Calculated properties

SCAN gives Au4In4SnSb3 (Amm2) (remark: doubtful: it includes the strain energy of another functional's geometry) a mixing enthalpy with respect to Amm2 AuInSn and Amm2 AuInSb of 5.074 meV/atom.